At the r²SCAN level, ZrRuRhZn (space group Pmmm) shows a dip position in the reflection spectrum of 720 nm and a reflectance at the dip of 43 %.